Computed values

[r2SCAN+rVV10] clean Si(001)-2×1, strained by +1.5% in its plane, reaction GeH4(g) → GeH3* + H* (dissociative adsorption) at the two atoms of one dimer (bare Si and bare Si), 2.44 nm² cell (remark: not checked against measurements): adsorption energy before reaction (negative if bound) = -0.48 eV, energy of the product relative to the separated reactants = -2.40 eV
[r2SCAN+rVV10] F-covered α-cristobalite SiO2(101), 4.9 F per nm², ligand transfer F* + Hacac → acac* + HF, which hands acac to a top Si atom (originally bonded to 3 O and 1 F), 1.63 nm² slab cell (remark: not checked against measurements): adsorption energy before reaction (negative if bound) = -0.56 eV, final-state energy before desorption, relative to the separated reactants = 0.33 eV, overall reaction energy for the lowest-energy surface structure found, separated reactants to separated products = 0.46 eV